NiCuSn2 in P-3m1, (10-10) surface plane, 13.9 Å thick by HSE (remark: doubtful: it includes the strain energy of another functional's geometry) → surface energy σ 1.11 J/m2
Ca3CuN2O in P4/mmm, (110) surface plane, 9.8 Å thick by GGA-PBEsol → surface energy σ 0.70 J/m2
pyrite-type SnN2, (001) surface plane, 12.7 Å thick by HSE → surface energy σ 1.60 J/m2
MgH2OCl2 in Pnma, (100) surface plane, 8.8 Å thick by GGA-PBEsol → surface energy σ 0.24 J/m2
YLuO3 in R-3, (10-11) surface plane, 9.3 Å thick by r²SCAN → surface energy σ 1.86 J/m2
RuRhZnSn in F-43m, (110) surface, 6.5 Å film by r²SCAN → surface energy σ 1.68 J/m2
Ba2MgS2I2 in I4/mmm, (100) surface plane, 9.9 Å thick by HSE → surface energy σ 0.38 J/m2
Mg4Rh3Cu in I4/mmm, (100) surface plane, 6.6 Å thick by SevenNet-0 (machine-learned potential) → surface energy σ 1.35 J/m2
barite-type TlO4Cl, (001) surface plane, 11.2 Å thick by HSE → surface energy σ 0.07 J/m2
BaNi2Si in P6_3/mmc, (10-10) surface plane, 13.9 Å thick by HSE12 (remark: doubtful: it includes the strain energy of another functional's geometry) → surface energy σ 1.15 J/m2
ordered BaSn0.5Ge0.5 in Amm2, (010) surface plane, 5.2 Å thick by HSE (remark: doubtful: it includes the strain energy of another functional's geometry) → surface energy σ 0.57 J/m2
Au3Sn2Bi2 in C2/m, (110) surface plane, 8.1 Å thick by BEEF-vdW (remark: doubtful: it includes the strain energy of another functional's geometry) → surface energy σ 0.37 J/m2